HSE06 (relaxed in HSE06) predicts that vacant O site in amorphous In–Zn oxide (In:Zn = 2:1) (realization no. 1 of the 168-atom cell) (remark: a learned potential made the glass; not checked against measurements; the RPA puts such levels lower in energy) has a transition level below conduction band (+2/0, between each charge's most stable site) of -0.36 eV. r2SCAN+rVV10 gives the reaction Al* + F* + C2H6(g) → Al(C2H5)* + HF(g) at a top Al atom (originally bonded to 5 F) on fivefold-coordinated site on the α-AlF₃ (01-12) surface (1.92 nm² slab cell) (remark: not checked against measurements; a state may be metastable) a reaction energy of the ligand's uptake of 2.62 eV. r2SCAN gives an As atom occupying a Zr lattice site (AsZr) in monoclinic ZrO₂ in #14 a distance from the As atom to its nearest neighbour, O (charge +1) of 1.82 Å, a displacement of the As atom from the lattice site (charge +1) of 0.27 Å, a distance from the As atom to its nearest neighbour, O (charge -1) of 1.84 Å and a displacement of the As atom from the lattice site (charge -1) of 0.37 Å. r2SCAN+rVV10 predicts that antipolar orthorhombic Pbca Hf₀.₅Zr₀.₅O₂ with cation fractions of 12.5% indium and 12.5% niobium (fully relaxed, single Hf₁₂Zr₁₂In₄Nb₄O₆₄ SQS) (remark: not checked against measurements) has a shortest edge of the pseudocubic cell of 5.000 Å, a middle edge of the pseudocubic cell of 5.063 Å and a longest edge of the pseudocubic cell of 5.228 Å. r2SCAN+rVV10 predicts that a 180° ferroelectric domain wall lying in the (21-30) plane of wurtzite BeO (IDB* wall with one kink per 2.5 unit cells, moving by kink propagation, +2% biaxial strain in the basal plane) (remark: not checked against measurements) has a wall energy of 236.2 mJ/m², a barrier for the whole wall to move one step of 176.0 mJ/m², a field that removes the barrier for the whole wall to move at 0 K of 31 MV/cm and a change in polarization across the wall of 237.6 μC/cm². HSE06 on r2SCAN geometries predicts that Sb on Si's site at the 90° Shockley partial in Si in Fd-3m (Burgers vector 1/6⟨112⟩, line along ⟨110⟩, glide plane (111), core structure: glide set, with the double-period reconstruction, one defect per 15.4 Å of line) (remark: the same calculation in r2SCAN missed its lab check) has a binding energy to the dislocation (positive if they attract, Fermi level 0.09 eV above the valence band) of 0.28 eV and a binding energy to the dislocation (positive if they attract, Fermi level 0.97 eV above the valence band) of 0.28 eV. r2SCAN ΔSCF on r2SCAN+rVV10 geometries predicts that a Xe atom (bonded to Ru of the surface) of reacted XeF2 (split into Xe (on Ru) and 2 × F (on Ru)) on clean Ru(0001) surface (adsorbed at a surface density of 0.99 × 10¹⁴ per cm²) (remark: not checked against measurements; other products may be lower) has a core-level Xe 3d5/2 binding-energy shift (relative to Xe bonded to 2 F in gaseous XeF2, after adding the adsorbate-free surface's work function) of -4.44 eV, an initial-state part of the Xe 3d5/2 shift (relative to Xe bonded to 2 F in gaseous XeF2, after adding the adsorbate-free surface's work function) of -1.91 eV and a final-state (screening) part of the Xe 3d5/2 shift (relative to Xe bonded to 2 F in gaseous XeF2, after adding the adsorbate-free surface's work function) of -2.53 eV. r2SCAN predicts that a substitutional F atom (FC) in cubic diamond (C) (N↑ − N↓ equivalent to 1 μB at q = 0 and 2 μB at q = -1) (remark: may be a broken-symmetry spin state) has a mass-weighted displacement ΔQ between the charge states (0/-1) of 0.37 amu^½ Å and a largest displacement of an atom between the charge states (0/-1) of 0.06 Å. PBEsol gives cubic Laves phase Al₂Lu in #227 (structure optimized with r2SCAN) a mean Fermi velocity of 4.99 ×10⁵ m/s. r2SCAN+rVV10 gives the reaction O-H* + SiMe3(NMe2) → O-SiMe3* + HNMe2 (first ligand exchange) on hydroxylated monoclinic HfO2(-111), with 2.3 terminal OH, 2.3 bridging OH and 2.3 H2O per nm² (A_cell = 1.31 nm²) (remark: not checked against measurements; the by-product is still bonded) a reaction energy (from the separated reactants to the adsorbed products, before desorption) of -0.41 eV. HSE06 gives a C–P defect pair (CN–PSi) in β-Si₃N₄ (charge -1, spin 1/2, on the N site with 3 Si at a mean 1.74 Å, about Cs symmetry, nucleus: Si with 4 N at 1.71 to 1.74 Å, 5.87 Å from the atom with the most spin, mean of 2 alike) (remark: this charge is never the stable one; the isotropic part lacks core polarization) an isotropic ²⁹Si hyperfine coupling a of -15.9 MHz and an axial ²⁹Si hyperfine coupling b (A∥ = a + 2b) of -0.86 MHz. PBEsol predicts that monoclinic (P21/c) Hf0.5Zr0.5O2 with uncompensated vacancies on 3.12% of the O sites (clamped to the polar phase's (111) plane at 0% biaxial strain, in its own lowest orientation, one quasi-random Hf16Zr16O62 cell) (remark: not checked against measurements; the monoclinic phase is strongly distorted) has a shortest edge of the pseudocubic cell of 5.073 Å, a middle edge of the pseudocubic cell of 5.174 Å and a longest edge of the pseudocubic cell of 5.369 Å. DD-PBE0 on HSE06 geometries predicts that a missing Ga atom (VGa) in InGaZnO₄ in #10 (Ga and Zn ordered in rows, charge -2, spin 1/2, about Cs symmetry, nucleus: O with 2 Zn at 1.97 Å and 1 Ga at 2.15 Å, with the most spin) (remark: this charge is never the stable one; a lower, rearranged state exists; the state is in doubt) has an isotropic ¹⁷O hyperfine coupling a of -50.9 MHz, an axial ¹⁷O hyperfine coupling b (A∥ = a + 2b) of -128 MHz, a quadrupole coupling eQVzz/h of ¹⁷O of -14.3 MHz and a net spin on the atom (in its Voronoi cell) of 0.876 electrons. PBEsol gives the (41-52) twin in WC-type TaN (remark: not checked against measurements; a lower structure may exist) a work of separation of 3.70 J/m². r2SCAN predicts that a Zn atom (bonded to 4 O at 1.96 to 2.10 Å) in amorphous Ga-Zn oxide (Ga:Zn = 1:1) (defect-free, quenched sample 2) (remark: such values missed their lab check; a learned potential made the glass) has a quadrupole coupling C_Q of ⁶⁷Zn of 15.8 MHz and a field-gradient asymmetry η of 0.50. HSE06+rVV10 on r2SCAN+rVV10 geometries predicts that one Al atom on a suspended 1H-MoS₂ monolayer having a single upper-face S vacancy, with 4% biaxial tensile strain (remark: not checked against measurements) has a barrier to pass through the sheet from where it lands (from above) of 2.22 eV and a barrier to pass through the sheet from where it lands (from below) of 1.36 eV. one-shot HSE06 on r2SCAN+rVV10 orbitals and geometries predicts that a freestanding Hf₀.₅Zr₀.₅O₂ membrane with (110) faces and 8 cation layers, derived from the monoclinic P21/c polymorph (alternating Hf and Zr planes, 3 H₂O adsorbed per 38 Å² cell on each surface) (remark: this method missed its lab check; sensitive to the arrangement of H; the k-mesh can miss a band edge) has an ionisation energy (from the bulk band edge, face with the higher vacuum level) of 6.96 eV and an ionisation energy (from the bulk band edge, face with the lower vacuum level) of 6.85 eV. rev-vdW-DF2 predicts that CCNH₂ on Ni/Si-terminated NiSi(111) has a net Bader charge on the adsorbate of -1.80 e, a work function change on adsorption (one adsorbate per 1.16 nm²) of -0.63 eV and a highest harmonic wavenumber of the adsorbate of 3504 cm-1. rev-vdW-DF2 gives Mo(OH)Cl₄(a) → MoOCl₄(a) + H(a) on the Si-terminated (110) face of Mo₃Si a O-H distance in the transition state (breaking bond) of 1.35 Å, a magnitude of the transition state's imaginary frequency (rigid slab) of 1419 cm-1, a net Bader charge on the adsorbate in the transition state of -2.07 e and a zero-point correction to the forward barrier of -0.19 eV. optB88-vdW//r2SCAN+rVV10 predicts that Mo(CO)6 adsorbed on H-terminated 4H-SiC(0001) (one H per surface Si atom) (in-plane cell area 0.98 nm²) (remark: not checked against measurements; on the hexagonally stacked one of this polytype's two terraces) has a molecular adsorption energy (negative if bound) of -0.40 eV. rev-vdW-DF2 gives PdAl in P213 an energy of a Pm-3m structure above this one of 0.043 eV/atom and an energy of a R-3 structure above this one of 0.009 eV/atom. transition-state theory on rev-vdW-DF2//r2SCAN+rVV10 gives the reaction H* + H* → H2(g) (recombinative desorption) at the two atoms of one dimer (Ge-H and Ge-H) on otherwise clean Ge (001)-2×1 surface with −1.5% in-plane lattice strain (in-plane supercell area 2.48 nm²) (remark: r2SCAN+rVV10 missed its lab check on barriers; a higher saddle may lie on the way; other bonds change too; the surface rearranged as it relaxed) a log10 of the rate constant of crossing the barrier in s⁻¹ (300 °C) of -0.6, a log10 of the rate constant of crossing the barrier in s⁻¹ (400 °C) of 1.5 and a log10 of the rate constant of crossing the barrier in s⁻¹ (500 °C) of 3.1. RPBE//rev-vdW-DF2 predicts that N(CH3)2 adsorbed on Si-terminated ZrSi2(021) (axes c < a < b) (remark: the same calculation in rev-vdW-DF2 missed its lab check) has a formation energy (against CH4(g), NH3(g) and H2(g)) of 1.70 eV. r2SCAN+rVV10//rev-vdW-DF2 predicts that the reaction 5 Al(CH3CH(CH2)CH3)3(g) + TaF5(g) → Ta(s) + 5 Al(CH3CH(CH2)CH3)2F(g) + 5/2 CH3CH(CH3)CH3(g) + 5/2 CH3C(CH2)CH3(g) (remark: this method missed its lab check, putting depositions too far uphill) has an electronic reaction energy of -1.47 eV, a reaction free energy with each gas at 1 bar (200 °C) of -4.85 eV, a reaction free energy with each gas at 1 bar (300 °C) of -5.54 eV and a reaction free energy with each gas at 1 bar (400 °C) of -6.20 eV. PBE0-D3(BJ)//ωB97X-D3(BJ) gives the gas-phase dissociative ionization e⁻ + C5F10O → i-C3F7 + CF3CO⁺ + 2 e⁻ (parent molecule: perfluoro(3-methyl-2-butanone)) a thermochemical threshold energy at 0 K of 11.80 eV. ωB97M-V//ωB97X-D3(BJ) predicts that the gas-phase ligand exchange BBr3 + BH3 → BHBr2 + BH2Br has a Eckart tunneling factor at the highest transition state (100 °C) of 1, a Eckart tunneling factor at the highest transition state (200 °C) of 1, a Eckart tunneling factor at the highest transition state (300 °C) of 1 and a Eckart tunneling factor at the highest transition state (400 °C) of 1. PBEsol + dilute-defect thermodynamics predicts that Pd₂Al₃ in #164 (Al excess of 0.2 at.%) (remark: the same calculation in r2SCAN missed its lab check on diffusion in compounds) has an effective activation energy at 300 °C of diffusion by the Al vacancy, formation plus migration (in the basal plane) of 3.35 eV, an effective activation energy at 300 °C of diffusion by the Pd vacancy, formation plus migration (in the basal plane) of 2.60 eV, an effective activation energy at 300 °C of diffusion by the Al interstitial, formation plus migration (in the basal plane) of 1.09 eV and an effective activation energy at 300 °C of diffusion by the Pd interstitial, formation plus migration (in the basal plane) of 2.94 eV. LC-ωPBE-D3(BJ)/SMD//B3LYP-D4 with no outer waters predicts that the aqueous-phase ligand substitution [Ba(H₂O)₉]²⁺ + Cl⁻ → [BaCl(H₂O)₇]⁺ + 2 H₂O (remark: the same calculation in ωB97M-V/SMD missed its lab check; the method's mean absolute error on like measurements is 8.8 log units) has a log10 of the binding constant at 25 °C of 5.0. optB88-vdW//PBE0-D3(BJ) gives the gas-phase reaction cyclo[C(CH2CH3)(SiCl3)CHCHCHCH] → cyclo[C(SiCl3)CHCHCHCH] + C2H5 a reaction enthalpy at 298 K of 278.3 kJ/mol. transition-state theory on r2SCAN+rVV10 predicts that the reaction O-H* + Ru(PhEt)(Et-chd) → O-Ru(PhEt)(Et-chd·H)* (Ru(PhEt)(Et-chd) = (1-ethyl-1,4-cyclohexadiene)(ethylbenzene)ruthenium) at a full inhibitor layer of (dimethylamino)trimethylsilane (bound by SiMe3(NMe2) + H* → SiC3H9* + C2H7N; 2.8 per nm²) on non-crystalline SiO₂ with 4.1 surface OH groups per square nanometer (1.45 nm² surface unit cell, gas-phase pressure of 10 Pa) (remark: not checked against measurements; a higher saddle may lie on the way; a spectator ligand has slipped on or left its metal; an unconfirmed saddle; one patch of a glass that a learned potential made; the slab has a lower form; with estimated vibrations) has a log10 of the reverse rate constant in s⁻¹ (250 °C) of 5.5. ωB97M-V/SMD//B3LYP-D4 gives water-induced Ga–N bond scission in aqueous Ga(OH)₂(H₂O)-NH₂ (a molecular model of GaN) (pure-water hydrolysis, 3 explicit water molecules added) (remark: this method missed its lab check; includes the metal's uptake of water; the metal may hold too few waters) an electronic energy of the reactant complex relative to the separated reactants of -45.3 kJ/mol, an electronic energy of the transition state relative to the separated reactants (Ga-N breaks) of 1.0 kJ/mol and an electronic energy of the product complex relative to the separated reactants of -44.8 kJ/mol. HSE06 gives Ag substitutional at the Mo site of freestanding single-layer 2H-MoS₂ (remark: such sites, shapes and spins missed their lab check) a distance from the Ag atom to its nearest neighbour, S (charge -1) of 2.48 Å, a Bader charge of the Ag atom (charge -1) of 0.47 e, a net spin moment (charge -2) of 1 μB, a distance from the Ag atom to its nearest neighbour, S (charge -2) of 2.56 Å and a Bader charge of the Ag atom (charge -2) of 0.42 e.